Calculated properties

formula; space group; method; average atomic basin volume of strontium from Bader analysis [Å^3]; average atomic basin volume of palladium from Bader analysis [Å^3]; average atomic basin volume of germanium from Bader analysis [Å^3]; average atomic basin volume of antimony from Bader analysis [Å^3]
Sr₂Pd₆GeSb; C2/m; r²SCAN; 19.8; 22.6; 17.2; 25.4